Calculated properties

crystal & case & theory & remark & result \\
\hline
polar Pca2₁ Hf$_{0.5}$Zr$_{0.5}$O$_{2}$ with cation-site fractions of 3.12% Ga and 3.12% Ta & stress-free, one quasi-random Hf15Zr15GaTaO64 cell, uniform polarization reversal through the tetragonal structure & HSE06 on r2SCAN+rVV10 geometries & - & theoretical E$_{g}$ (at the transition state) 5.58 eV \\
SiH$_{2}$I* dissociation to SiH$_{2}$* + I* at the (110) surface of molybdenum & - & harmonic transition-state theory on optB88-vdW//rev-vdW-DF2 & the same calculation in rev-vdW-DF2 missed its lab check on barriers; the saddle is mainly another motion than the bond's breaking & log10 of the forward rate coefficient in s⁻¹ at 200 °C 8.8; log10 of the forward rate coefficient in s⁻¹ at 300 °C 9.4; log10 of the forward rate coefficient in s⁻¹ at 400 °C 9.8; 300 °C reverse rate constant per site at unit coverages, log10(k/s⁻¹) -4.0 \\
a-In–Ga–Zn–O with cation ratio In:Ga:Zn = 5:1:6 & O atom (bonded to 1 In and 3 Zn; 3.11 Å from the defect) at interstitial H (charge -1; as a hydroxyl; nearest metals Zn at 2.3 Å, In at 2.6 Å, In at 2.8 Å, Zn at 2.9 Å and In at 2.9 Å) & HSE06 on r2SCAN geometries & such values missed their lab check; a learned potential made the glass; it may ionize in a larger cell; metals trap two of the electrons, and in HSE06 such forms are almost never as stable as charge +1 & C_Q(¹⁷O) -3.34 MHz \\
F-modified (100) Si (2×1 reconstruction, starting termination of one Cl per dimer atom, 1.7 F-for-Cl substitutions per nm²) & recoil ejection of F from the surface, kick along the outward normal to the F atom, which has 1 F-Si bond to the surface and lies 0.44 Å below the highest atom, 1.18 nm² cell at 0 K & PBEsol on r2SCAN geometries & the same calculation in r2SCAN missed its lab check on differences between elements' cohesive energies & rigid dissociation energy for loss of neutral F (no atoms relaxed) 6.11 eV \\